At the r2SCAN+SOC level, NbTa3V3 [R-3] shows a density of electronic states g(E) within roughly 0.4 eV on either side of the Fermi level of 1.491 states/eV per atom.
At the PBEsol level, Au substituting for Pt (6-fold site) in Ba3Pt7Ga2 [C2/m] (1 in 21) shows a density of electronic states g(E) within roughly 0.4 eV on either side of the Fermi level of 0.387 states/eV per atom.
At the HSE06 level, LaSiZn [I41md] shows a density of electronic states g(E) within roughly 0.4 eV on either side of the Fermi level of 0.501 states/eV per atom.
At the r2SCAN+D3(BJ)-ATM level, Y5Ge6 [Cmmm] shows a density of electronic states g(E) within roughly 0.4 eV on either side of the Fermi level of 0.414 states/eV per atom.
At the r2SCAN+D3(BJ)-ATM level, Ca3Ge2La [Pmc21] shows a density of electronic states g(E) within roughly 0.4 eV on either side of the Fermi level of 0.699 states/eV per atom.
At the HSE06 level, phosphorus substituting for arsenic in AsCo4Sb3 [Pmm2] (1 in 4) shows a density of electronic states g(E) within roughly 0.4 eV on either side of the Fermi level of 0.462 states/eV per atom.
At the r²SCAN level, a neutral copper-on-scandium antisite defect in CaCu2Ge2Sc [P-3m1] (24-atom cell) shows a density of electronic states g(E) within roughly 0.4 eV on either side of the Fermi level of 0.370 states/eV per atom.
At the LDA level, Os3Pd4 [C2/m] shows a density of electronic states g(E) within roughly 0.4 eV on either side of the Fermi level of 1.014 states/eV per atom.